## Cu2RuTa [I4/mmm], (1 0 0) surface, film thickness 9.1 Å
DFT (r2SCAN) results
γ_surf: 2.62 J/m2

## CaLa2ZrO6 [R-3], (10-10) surface, 3.4 Å film
DFT-PBEsol results
γ_surf: 0.86 J/m2

## KBiSeTe [R3m], (11-20) surface, 6.6 Å film
r2SCAN+D4 results
γ_surf: 0.51 J/m2

## Pt4Rh5 [I4/mmm], (0 0 1) surface, film thickness 5.8 Å
hybrid DFT (HSE06) results
remark: doubtful: it includes the strain energy of another functional's geometry
γ_surf: 2.30 J/m2

## TiNb [Pm-3m], (110) surface, 4.6 Å film
MS0 results
remark: doubtful: it includes the strain energy of another functional's geometry
γ_surf: 2.00 J/m2

## Ba2MgF6 [I4/mmm], (100) surface, 6.0 Å film
HSE12s+SOC results
remark: doubtful: it includes the strain energy of another functional's geometry
γ_surf: 0.57 J/m2

## ordered W1.5Mo1.5Al [R32], (10-10) surface, film thickness 10.1 Å
DFT-PBEsol results
γ_surf: 3.25 J/m2

## Sc3As2S [Immm], (0 1 0) surface, film thickness 10.7 Å
r2SCAN+rVV10 results
γ_surf: 0.85 J/m2

## Mg6Si2N [Fm-3m], (111) surface, 14.6 Å film
PET-OMat-S (machine-learned potential) results
γ_surf: 0.67 J/m2

## CaCO3 [P-1], (0 0 1) surface, film thickness 18.7 Å
MACE-MPA-0 (machine-learned potential) results
γ_surf: 0.40 J/m2
measured: CaCO3 (R-3c): surface energy 0.23 J/m² (experimental)

## V3Si2 [P4/mbm], (1 0 0) surface, film thickness 12.6 Å
PET-MAD-S 1.6 (machine-learned potential) results
γ_surf: 2.88 J/m2

## AgCuZn2 [I-4m2], (100) surface, 3.7 Å film
r2SCAN+SOC results
γ_surf: 1.21 J/m2

## Ti3Se4 [C2/m], (1 1 0) surface, film thickness 10.0 Å
optB88-vdW results
remark: doubtful: it includes the strain energy of another functional's geometry
γ_surf: 0.89 J/m2

## CoNb8 [I4/mmm], (1 0 0) surface, film thickness 19.2 Å
hybrid DFT (HSE06) results
remark: doubtful: it includes the strain energy of another functional's geometry
γ_surf: 2.76 J/m2

## TiSiC2 [P-4m2], (100) surface, 11.1 Å film
MS-PBEl results
remark: doubtful: it includes the strain energy of another functional's geometry
γ_surf: 1.96 J/m2

## Ga4GeSb2Te [I-42m], (1 0 0) surface, film thickness 9.0 Å
DFT (r2SCAN) results
γ_surf: 0.82 J/m2

## TaB2 [I4_1/amd], (1 0 0) surface, film thickness 9.5 Å
HISS results
remark: doubtful: it includes the strain energy of another functional's geometry
γ_surf: 2.71 J/m2

## NiCs2H4 [I4/mmm], (1 0 0) surface, film thickness 15.2 Å
hybrid DFT (HSE06) results
γ_surf: 0.19 J/m2

## BaNiSn [P213], (001) surface, 10.3 Å film
optB86b-vdW results
remark: doubtful: it includes the strain energy of another functional's geometry
γ_surf: 0.94 J/m2

## Au2Cu [I4/mmm], (001) surface, 5.5 Å film
r2SCAN+SOC results
remark: doubtful: it includes the strain energy of another functional's geometry
γ_surf: 0.89 J/m2

## InZr4Sc [Cmmm], (0 1 0) surface, film thickness 7.1 Å
hybrid DFT (HSE06) results
remark: doubtful: it includes the strain energy of another functional's geometry
γ_surf: 2.13 J/m2

## B5P2AsSb2 [R3m], (11-20) surface, film thickness 6.9 Å
BLYP+D3(BJ) results
remark: doubtful: it includes the strain energy of another functional's geometry
γ_surf: 1.57 J/m2

## NiRbBr3 [P6_3/mmc], (11-20) surface, film thickness 10.9 Å
r2SCAN+rVV10 results
remark: not the ground state; doubtful: it includes the strain energy of another functional's geometry
γ_surf: 0.24 J/m2

## Sn3Se4 [C2/m], (001) surface, 18.6 Å film
DFT (r2SCAN) results
γ_surf: 0.41 J/m2

## CoU [I2_13], (1 1 0) surface, film thickness 8.8 Å
SOGGA results
remark: doubtful: it includes the strain energy of another functional's geometry
γ_surf: 2.43 J/m2

## CaSb [P6_3/mmc], (10-10) surface, film thickness 12.3 Å
MACE-MPA-0 (machine-learned potential) results
remark: doubtful: the cells may differ in a second way, such as a distortion that only some of them made, so their differences needn't come from the stated change
γ_surf: 0.57 J/m2

## RhRu4Sc5 [P4/mmm], (1 1 0) surface, film thickness 4.5 Å
DFT (r2SCAN) results
γ_surf: 1.92 J/m2

## Sr2Ag2In [C2/c], (010) surface, 12.2 Å film
hybrid DFT (HSE06) results
remark: doubtful: it includes the strain energy of another functional's geometry
γ_surf: 0.68 J/m2

## AgKF5 [C2/m], (1 0 0) surface, film thickness 8.5 Å
DFT (r2SCAN) results
γ_surf: 0.13 J/m2

## NbRu2NiAl2 [Amm2], (010) surface, 6.3 Å film
hybrid DFT (HSE06) results
remark: doubtful: it includes the strain energy of another functional's geometry
γ_surf: 2.27 J/m2

## AlIrRuTi [F-43m], (1 1 0) surface, film thickness 8.5 Å
DFT (LDA) results
remark: doubtful: it includes the strain energy of another functional's geometry
γ_surf: 2.93 J/m2

## MnCaF6 [C2/m], (0 1 0) surface, film thickness 11.4 Å
hybrid DFT (HSE06) results
γ_surf: 0.56 J/m2